First-principles data

Eu5Sn3H in I4/mcm, no. 140 by r²SCAN => shear elastic modulus 25.9 GPa, Young's modulus 63.0 GPa, Poisson's ratio 0.22, mass density 6.90 g/cc, bulk modulus −V(∂P/∂V) 36.3 GPa, universal anisotropy index (5G_V/G_R + K_V/K_R − 6) 0.52
CaCrF6 in R-3 by r2SCAN+U => shear elastic modulus 16.1 GPa, Young's modulus 33.5 GPa, Poisson's ratio 0.04, mass density 2.99 g/cc, bulk modulus −V(∂P/∂V) 9.3 GPa, universal anisotropy index (5G_V/G_R + K_V/K_R − 6) 7.7
ScHfRhPt in F-43m, no. 216 by r²SCAN => shear elastic modulus 40.5 GPa, Young's modulus 113 GPa, Poisson's ratio 0.39, mass density 12.4 g/cc, bulk modulus −V(∂P/∂V) 170 GPa, universal anisotropy index (5G_V/G_R + K_V/K_R − 6) 0.75
Ag(NO3)2 in P21/c by r2SCAN+rVV10 => shear elastic modulus 10.9 GPa, Young's modulus 29.1 GPa, Poisson's ratio 0.34, mass density 3.54 g/cc, bulk modulus −V(∂P/∂V) 27.4 GPa, universal anisotropy index (5G_V/G_R + K_V/K_R − 6) 3.6